First-principles data

Formula & Symmetry & Case & Method & Remark & Result \\
\hline
Rh$_{8}$Ni (001) & I4/mmm, tetragonal & 7.5 Å film & hybrid DFT (HSE06) & doubtful: it includes the strain energy of another functional's geometry & surface energy per unit area 2.64 J/m2 \\
Ba$_{2}$RhNi & R3m, rhombohedral & - & hybrid DFT (HSE06) & - & near-Fermi-level density of states (DOS, window half-width ≈ 0.2 eV) 0.388 states/eV per atom; near-E$_{F}$ spin polarization 16.18 %; largest on-site spin moment 0.080 μ_B \\